{"compound": "Cs2La2SSe3", "space_group": "P3m1", "method": "SevenNet-l3i5 (machine-learned potential)", "elastic tensor component C44 [GPa]": 12.85, "Poisson's ratio (Hill)": 0.290, "aggregate compressional wave velocity V_P [km s⁻¹]": 3.198, "polycrystalline shear wave velocity [km s⁻¹]": 1.739, "elastic Debye temperature θ_D [K]": 174.9}
{"compound": "monoclinic Rb2ScSbS4", "space_group": "P2/m", "method": "GGA-PBEsol", "formation energy from the elements [eV per atom]": -1.24}
{"compound": "orthorhombic NbHfB2", "space_group": "Amm2", "method": "r²SCAN", "mean atomic volume [Å^3/atom]": 12.1}
{"compound": "orthorhombic TcPt3O6", "space_group": "Cmmm", "method": "HSE", "mean atomic volume [Å^3/atom]": 11.1}